DFT results

Compound  Space group  System  Theory  Remark  Result
BaMg2  C2/c  -  r²SCAN  -  density of states within about 0.4 eV of the Fermi level 0.878 states/eV per atom
Y6AgIn5  Cmmm  +1.6% uniaxial strain along [001]  WC  -  density of states within about 0.4 eV of the Fermi level 0.670 states/eV per atom
Hf4CoNi3Si4  Pmm2  -  r2SCAN+rVV10  -  density of states within about 0.4 eV of the Fermi level 0.433 states/eV per atom
ReNb2WSe8  P-6m2  -  rev-vdW-DF2  -  density of states within about 0.4 eV of the Fermi level 0.570 states/eV per atom
W5Ge3  I4/mcm  -3% biaxial strain in the (001) plane  SG4  -  density of states within about 0.4 eV of the Fermi level 0.643 states/eV per atom
HfSnS2Te2  Imma  -2.4% biaxial strain in the (001) plane  SCAN  -  density of states within about 0.4 eV of the Fermi level 0.279 states/eV per atom
Ti4NbW3Cu4  Fmm2  -  HSE06  -  density of states within about 0.4 eV of the Fermi level 0.513 states/eV per atom
MnCdNi2  I4/mmm  -  PBEsol+SOC  -  density of states within about 0.4 eV of the Fermi level 0.444 states/eV per atom; largest spin moment on one atom 3.501 μB; largest orbital moment on one atom, in size 0.013 μB
Pt2PdNi4  R3m  ISPIN = 1  r²SCAN  -  density of states within about 0.4 eV of the Fermi level 1.935 states/eV per atom
CuS  P3m1  -  LDA  -  density of states within about 0.4 eV of the Fermi level 0.787 states/eV per atom
Ag3Mn3VS8  R-3m  (0001) biaxial strain, ε = +0.75%  BEEF-vdW  -  density of states within about 0.4 eV of the Fermi level 0.516 states/eV per atom; spin polarisation near the Fermi level 31.40 %; largest spin moment on one atom 3.460 μB
Fe8Au  Immm  ISPIN = 1  r²SCAN  doubtful: the cells may differ in a second way, such as a distortion that only some of them made, so their differences needn't come from the stated change  density of states within about 0.4 eV of the Fermi level 1.469 states/eV per atom